DFT results

formula & symmetry & system & method & remark & result \\
\hline
MgCdW$_{2}$O$_{8}$ & P2, no. 3 & - & GGA-PBE & doubtful & hole mass (harmonic mean over directions) 2.332 m_e \\
TiV$_{2}$NbO$_{8}$ & Cmm2, no. 35 & -2% uniaxial strain along [001] & PET-OMat-S (machine-learned potential) & - & volume 11.0 Å³/atom \\
PbMg$_{3}$S$_{4}$ & R3m, no. 160 & at 2 GPa & GGA-PBE & - & change in volume -3.845 % \\
IrPt2NiSi4 & Pm & -3% biaxial strain in the (100) plane & PET-OMat-S (machine-learned potential) & - & energy relative to the unstrained cell 25.37 meV/atom; mean in-plane stress, positive in tension -9.660 GPa \\